Computed values

HSE06 on r2SCAN geometries predicts that a Zn atom (bonded to 4 O; 3.46 Å from the defect) at interstitial H (charge -1; as a hydroxyl; nearest metals Zn at 2.4 Å, In at 2.5 Å, In at 2.6 Å, In at 2.9 Å and In at 3.1 Å) in amorphous multicomponent oxide with In, Ga and Zn cations in a mole ratio of 5:1:3 (remark: such values missed their lab check; a learned potential made the glass; it may ionize in a larger cell; metals trap two of the electrons, and in HSE06 such forms are almost never as stable as charge +1; includes a lasting rearrangement of the glass) has a quadrupole coupling C_Q of ⁶⁷Zn of -16.2 MHz.
LAK + defect scattering theory gives Cl in an interstitial position in cubic Zr3Al (Pm-3m) (remark: not checked against measurements) a residual resistivity in the dilute limit of 34.5 μΩ cm per at.%.
DFT-r2SCAN gives interstitial W in W5Si3 (I4/mcm) (having pushed one Si off its site) a relaxation volume (192-site supercell) of 22.8 Å³ and a distance from the defect atom to the nearest Si atom of 2.45 Å.
r2SCAN+rVV10 gives an inhibitor layer of hexafluoroacetylacetone (enol) (bound by Hhfac → C5HO2F6* + ½ H2) on clean Mo(110) (A = 1.54 nm², θ = 0.7 molecules nm⁻²) a mean length of the O-Mo bonds to the surface of 2.14 Å, a mean length of the C-Mo bonds to the surface of 2.34 Å, a mean length of the F-Mo bonds to the surface of 2.44 Å, a mean Bader charge of a molecule's largest adsorbed fragment of -2.11 e and a change in the cell's dipole moment from the uninhibited surface (positive if its positive end points outward) of -0.15 e Å.
PBEsol ΔSCF on r2SCAN+rVV10 geometries gives a surface Cu atom (bonded to 9 Cu, and to Sb of the adsorbate; level with the adsorbate-free surface's top heavy atom; one of 3 alike) beside intact adsorbed SbMe3 on clean Cu(111) (1.14 nm⁻² coverage) (remark: its lab check passed, but had no case like this) a core-level Cu 2p3/2 binding energy (from the Fermi level, calibrated to one measured line) of 932.84 eV and a core-level Cu 2p3/2 binding-energy shift (relative to the substrate's own line) of 0.03 eV.
RPBE ΔSCF on r2SCAN+rVV10 geometries predicts that a C atom (bonded to 2 H and 2 C; one of 2 alike) of intact adsorbed BuOH on (2×2)-O/Ru(0001) (0.25 ML, hcp hollow) (0.99 nm⁻² coverage) (remark: not checked against measurements; the hole is probably overscreened in this small cell) has a core-level C 1s binding-energy shift (relative to C bonded to 2 H and 2 C in gaseous BuOH, 1.52 and 1.52 Å from its heavy neighbours, after adding the adsorbate-free surface's work function) of -0.63 eV.
r2SCAN+rVV10 predicts that the reaction Si-O + NH3 → Si-NH2 + H-O of one molecule with one Si-O bond in organosilicate glass (SiCOH) with CH3/Si = 1/3 (Si30C10O55H30 model) (one representative site, d(Si–O) = 1.62 Å, ∠Si–O–Si = 137°, attacked Si bound to 4 O, leaving O to 2 Si) (remark: the glass is a bond-switching model) has a zero-point correction to the energy of the molecule beside the bond before it reacts (relative to the free gas and the empty glass) of 0.07 eV, a zero-point correction to the transition-state energy (relative to the free gas and the empty glass) of 0.01 eV and a zero-point correction to the reaction energy (from the free gas and the empty glass) of 0.09 eV.
rev-vdW-DF2 predicts that splitting of chemisorbed SiHCl into adsorbed SiCl and a hydrogen adatom on Si-terminated WSi2(112) with the tetragonal structure (remark: this method missed its lab check; the barrier may be too low, as DFT didn't follow the whole path) has an activation barrier from the adsorbed reactant of 0.59 eV.
PBEsol on r2SCAN+rVV10 geometries gives an unsupported 6-cation-layer Hf0.5Zr0.5O2 (101) slab cleaved from the tetragonal P42/nmc phase (indexed on a 3.6 × 3.6 × 5.2 Å cell, Hf and Zr in alternate planes, bare, doped with 2 Gd for Hf and 1 O vacancy per 45 Å² cell, dopants in the middle layers) (remark: not checked against measurements; the doped film is only metastable) a solution energy (taking up bixbyite Gd2O3 and giving off monoclinic HfO2) of -0.265 eV per Gd and a magnitude of the change on doping in the vacuum-level step of 0.43 eV.
rev-vdW-DF2 gives the reaction CH2CHC(O)CHCHCHC* → CH2CHC(O)CHCCHC* + H* on Ni(111) (remark: not checked against measurements; close to its periodic image, so may depend on the cell's size) a reaction energy (each species adsorbed separately) of 0.18 eV.
RPBE//rev-vdW-DF2 gives the elementary step *SiClF2 → *SiClF + *F on the Ni/Si-terminated (010) facet of NiSi in the cell setting with b < a < c an activation barrier from the adsorbed reactant of 0.43 eV.
HSE06 on r2SCAN geometries gives an O atom (bonded to 1 In, 1 Ga and 2 Zn; 3.21 Å from the defect) at an O vacancy holding one H (charge +1; as H on metal; the missing O was bonded to 2 In and 1 Ga; nearest metals In at 2.0 Å, In at 2.2 Å, Ga at 2.9 Å, Ga at 3.1 Å and Zn at 3.2 Å) in InGaZnO4 in a low-density amorphous state at 5.53 g/cm³ (remark: such values missed their lab check; a learned potential made the glass) a quadrupole coupling C_Q of ¹⁷O of -2.70 MHz.
r2SCAN ΔSCF predicts that a Ga atom (with a share of the trapped electrons; neighbours O at 1.86, 1.88 and 1.95 Å; nearest metal Zn at 2.34 Å; 2.62 Å from the defect) at interstitial H (charge -1; as a hydroxyl; nearest metals Zn at 2.3 Å, Zn at 2.4 Å, Ga at 2.5 Å, Ga at 2.6 Å and In at 2.6 Å) in amorphous In-Ga-Zn oxide (In:Ga:Zn = 3:1:1) (remark: not checked against measurements; a learned potential made the glass; it may ionize in a larger cell; metals trap two of the electrons, and in HSE06 such forms are almost never as stable as charge +1; without the cell's charged background, about 0.2 eV higher per unit of positive charge) has a core-level Ga 2p binding-energy shift (relative to its element's mean in the defect-free film) of -0.67 eV.
G0W0@r2SCAN + r2SCAN relaxation energies gives W in an interstitial position in corundum-type Ga2O3 (remark: a lower state may be missing; spin-orbit coupling matters here, and is left out; less sure for a partly filled d or f shell; an unsure finite-size correction; a charge may not be stable; the host's gap may be too narrow; not converged with the cell's size; not checked against measurements) a transition level above valence band (+4/+3) of 3.24 eV.
DFT-HSE06 predicts that a water interstitial (H2O or 2 OH) in amorphous In-Ga-Zn oxide of atomic ratio In:Ga:Zn = 4:1:1 (at a site beside a void where it rests at charge 0 as two hydroxyls, with O bonded to In at 2.29 Å, In at 2.30 Å, In at 2.36 Å, and O bonded to In at 2.16 Å, In at 2.26 Å, In at 2.29 Å) (remark: a learned potential made the glass; not checked against measurements, and a related check on crystals missed; one site in one model; includes a lasting rearrangement of the glass) has an energy as two hydroxyls less that as the whole molecule of -0.65 eV.
DD-PBE0 gives N on O's site in amorphous Ga-Zn oxide (Ga:Zn = 5:1) (at an O site originally bonded to Ga at 1.84 Å, Ga at 1.86 Å, Zn at 2.03 Å) (remark: a learned potential made the glass; not checked against measurements, and a related check on crystals missed; one site in one model) a reaction energy of filling the O vacancy (negative if favourable) (from ½N2, charge 0 when empty and -1 when filled, Fermi level at the conduction band minimum) of -1.30 eV and a reaction energy of filling the O vacancy (negative if favourable) (from ½N2, charge +2 when empty and -1 when filled, Fermi level at the conduction band minimum) of -4.12 eV.
CCSD(T)//ωB97X-D3(BJ) predicts that the gas-phase electron–AlF2Br collision process yielding the AlF2⁺ fragment ion, a neutral Br atom and 2 free electrons (remark: not checked against measurements) has a thermochemical threshold energy at 0 K of 12.91 eV.
RPBE predicts that C substituting for Si at the Σ3 (112)[1-10] symmetric tilt boundary in fluorite CoSi2 (1.04 nm² per solute atom) (remark: not checked against measurements; the fracture surfaces are metastable) has a Rice-Wang change in the work of separation per solute atom (negative if embrittling) (solute left where the cleavage finds it) of -0.61 eV.
r2SCAN+rVV10 predicts that a Cl atom (in AlCl2; bonded to Al) of reacted AlCl3 (split into AlCl2 (on O) and Cl (on Si)) on dried amorphous SiO2 surface with strained, exposed Si and a free OH density of 1.4 nm⁻² (0.69 nm⁻² coverage) (remark: one small patch, and a learned potential made the glass; the surface is metastable, as it has a lower form; other products may be lower) has a bond length Cl-Al of 2.11 Å and a height above the adsorbate-free surface's top heavy atom of 1.1 Å.
r2SCAN with HSE06 band edges gives Ge on Sc's site in cubic Sc2O3 (Ia-3) (on the 8a site with 6 O neighbours at a mean 2.12 Å) (remark: the host's gap may be too narrow; this method missed its lab check) a transition level above valence band (+1/-1) of 4.14 eV and a transition level below conduction band (+1/-1) of 1.56 eV.
r2SCAN+rVV10 gives a surface Rh atom (bonded to H and 9 Rh, and to C and Co of the adsorbate; 0.1 Å above the adsorbate-free surface's top heavy atom) beside reacted dicobalt hexacarbonyl tert-butylacetylene (split into C10H10Co2O4 (on Rh) and 2 × CO (on Rh)) on clean Rh(111) (1.01 nm⁻² coverage) (remark: other products may be lower) a bond length Rh-H of 1.81 Å, a shortest bond length Rh-Rh of 2.63 Å, a longest bond length Rh-Rh of 2.78 Å, a bond length Rh-C (to the adsorbate) of 2.22 Å and a bond length Rh-Co (to the adsorbate) of 2.56 Å.
ωB97M-V//ωB97X-D3(BJ) gives the gas-phase dissociative ionization e⁻ + IrCp(CO)(CNMe) → Ir(CO)(CNMe)⁺ + Cp + 2 e⁻ (CNMe: methyl isocyanide) (remark: not checked against measurements; a ground state's spin is unsure) a thermochemical threshold energy at 0 K of 11.27 eV.
transition-state theory on rev-vdW-DF2//r2SCAN+rVV10 predicts that the reaction Mo(NtBu)2(NMe2)2 → Mo(NtBu)2(NMe2)* + NMe2* (Mo(NtBu)2(NMe2)2 = bis(tert-butylimido)bis(dimethylamido)molybdenum) at a full inhibitor layer of acetylacetone (enol) (bound by Hacac → C5H7O2* + ½ H2; 2.7 per nm²), less one molecule per cell, on clean W(110) (10 Pa gas pressure, 1.48 nm² cell) (remark: not checked against measurements; a product has no bond to the surface, and might desorb; its electronic state is in doubt; the product can fall back, so it assumes a further step that takes 1 s; with estimated vibrations) has a log10 of the net rate per site in s⁻¹, ignoring competing reactions (150 °C) of -16.8, a log10 of the net rate per site in s⁻¹, ignoring competing reactions (250 °C) of -17.4 and a log10 of the net rate per site in s⁻¹, ignoring competing reactions (350 °C) of -17.7.
detailed balance with unit sticking on r2SCAN+rVV10//rev-vdW-DF2 gives surface-bound MoI4 on silicon-terminated Mo3Si(110) (remark: the same calculation in rev-vdW-DF2 missed its lab check on binding energies) a log10 of the desorption rate constant in s⁻¹ (200 °C) of -20.8, a log10 of the desorption rate constant in s⁻¹ (300 °C) of -14.0 and a log10 of the desorption rate constant in s⁻¹ (400 °C) of -9.2.
RPBE gives Mn substituting for Cu at the Σ5 (310)[001] symmetric tilt grain boundary in θ-CuAl2 (one solute atom per 0.91 nm²) (remark: not checked against measurements) a segregation energy from a substitutional site in bulk CuAl2 (negative if bound) (most stable site) of 0.02 eV.
HSE06 on r2SCAN+rVV10 geometries gives the 2H polytype of MoS2 (P63/mmc) with bromine replacing 6.25% of the sulfur (2.3×10²¹ dopant atoms per cm³) (layered bulk crystal, periodic neutral dopants, pristine r2SCAN+rVV10 cell, no SOC) (remark: not checked against measurements; one dopant per cell can't show mixed charge states) a number of free electrons per dopant of 1.
r2SCAN+rVV10 predicts that scandium and niobium co-doped tetragonal-phase Hf0.5Zr0.5O2 (P42/nmc), at 12.5% and 12.5% of cation sites, respectively (unstressed, disorder represented by a single Hf12Zr12Sc4Nb4O64 quasirandom cell) has a density of 7.551 g/cm³ and an effective polar phonon frequency of 199 cm-1.
scalar-relativistic r2SCAN gives an isolated pair of neutral Cu and Hf atoms (lowest electronic state found, the interaction energy over the bare nuclei's repulsion) (remark: not checked against measurements; lacks spin-orbit coupling, which matters here) a screening function (1 Å apart) of 0.00468, a screening function (1.1 Å apart) of 0.00313, a screening function (1.2 Å apart) of 0.00208, a screening function (1.3 Å apart) of 0.00137, a screening function (1.4 Å apart) of 0.000900 and a screening function (1.5 Å apart) of 0.000578.
RPBE on r2SCAN+rVV10 geometries gives one K atom on free-standing pristine monolayer 1T-HfSe2 (remark: not checked against measurements; may not be converged) a barrier to pass through the sheet from where it lands of 5.59 eV.
RPBE//rev-vdW-DF2 gives Al(N(CH3)2)Cl2* decomposition to Al(N(CH3)2)Cl* + Cl* over the Al/Ni-terminated (110) surface of NiAl an activation barrier from the adsorbed reactant of 0.41 eV and an energy of the transition state relative to the gas-phase reactant of -0.50 eV.
r2SCAN+rVV10 gives polar orthorhombic (Pca21) Hf0.5Zr0.5O2 with La on 3.12% of the cation sites and Ta on 3.12% of the cation sites (stress-free, one quasi-random Hf15Zr15LaTaO64 cell) (remark: not checked against measurements) a lattice constant a of 5.263 Å, a lattice constant b of 5.058 Å and a lattice constant c of 5.080 Å.
r2SCAN-D4//ωB97X-D3(BJ) predicts that the ligand-exchange pathway from Rh(CH2CHCH2)3 + SiCl4 to Rh(CH2CHCH2)2Cl + SiCl3CH2CHCH2 in the gas phase (remark: not checked against measurements) has a reaction enthalpy at 298 K of 26.9 kJ/mol.